First-principles data

According to DFT-r2SCAN, an As vacancy with 2 added H near the interface of Al<sub>2</sub>O<sub>3</sub> on Ga-terminated GaAs(001) (1.7 Å into the GaAs from interface 1, the upper cation-terminated (001) face of GaAs against Al2O3) (remark: one site in one model; this method missed its lab check) has an O–H interatomic distance, q = -1 of 0.976 Å, an oxygen–hydrogen harmonic stretching wavenumber, charge state -1 of 3460 1/cm, an anharmonic O-H stretch LVM frequency, charge state -1 of 3181 1/cm, a harmonic O–deuterium stretch wavenumber, q = -1 of 2519 1/cm and an anharmonic stretch wavenumber of the O-D bond, charge -1 of 2372 1/cm.

At the r²SCAN+rVV10 level, an O vacancy with added H near the interface of amorphous Al<sub>2</sub>O<sub>3</sub> on SnO(001) (2.7 Å into the SnO from interface 1) (remark: one site in one model; the passivant doesn't stay bonded at the defect; its depth differs with its charge; this method missed its lab check) shows an O–H interatomic distance, q = +3 of 0.981 Å, an oxygen–hydrogen harmonic stretching wavenumber, charge state +3 of 3413 1/cm, an anharmonic O-H stretch LVM frequency, charge state +3 of 3136 1/cm, a harmonic O–deuterium stretch wavenumber, q = +3 of 2484 1/cm and an anharmonic stretch wavenumber of the O-D bond, charge +3 of 2339 1/cm.

At the DFT-r2SCAN level, an O vacancy with added 2 H near the interface of monoclinic HfO2(001) on amorphous SiO2 (0.2 Å into the monoclinic HfO2 from interface 1) (remark: one site in one model; the passivant doesn't stay bonded at the defect; the defect moves or rebonds away from this site; this method missed its lab check) shows an O–H interatomic distance, q = +4 of 0.969 Å, an oxygen–hydrogen harmonic stretching wavenumber, charge state +4 of 3716 1/cm, an anharmonic O-H stretch LVM frequency, charge state +4 of 3545 1/cm, a harmonic O–deuterium stretch wavenumber, q = +4 of 2705 1/cm and an anharmonic stretch wavenumber of the O-D bond, charge +4 of 2614 1/cm.